First-principles data

Crystal	Space group	System	Theory	Elastic Debye temperature [K]
beryllium zinc sulfide (BeZn3S4)	I-42m	-	DFT-PBEsol	411.4
niobium vanadium nitride (NbVN2)	Pmm2	m/n superlattice, m = 1, n = 1	HSEsol	928.3
In4AlSb3As2	Imm2	-	DFT-PBEsol	224.7
indium gallium aluminum nitride (InGaAlN3)	P3m1	-	DFT-PBEsol	547.2